Simulation summary

PBE+D3(BJ) predicts that a neutral Al-site vacancy (V$_{Al}$) in Cu$_{3}$Al intermetallic [P4/mmm, tetragonal] (periodic cell with 32 atoms) has a DOS near E$_{F}$ (about ±0.4 eV) of 0.298 states/eV per atom.
PBEsol gives neutral Ga on the In site (Ga$_{In}$) (site 2 of 2) in indium gallium antimonide (In$_{2}$GaSb$_{3}$) [P3m1, trigonal] (+2% equibiaxial strain in (0001) ∥ cubic {111}, supercell size: 24 atoms) a mean outward displacement of first-shell atoms from the defect site of -0.117 Å and a maximum host-atom displacement Δr$_{max}$ of 0.147 Å.
PBE gives a neutral Se vacancy (next to 1 Fe and 3 Ir) in FeCuIr4Se8 [F-43m] (28-atom cell, from the pure elements) (remark: not the ground state) an E$_{f}$ of 3.09 eV.
r2SCAN predicts that the ordered Mg$_{0.2}$Cd$_{0.4}$Zn$_{0.4}$Te(010) surface [Imm2, orthorhombic] (8.9 Å slab) has an EA of 3.40 eV.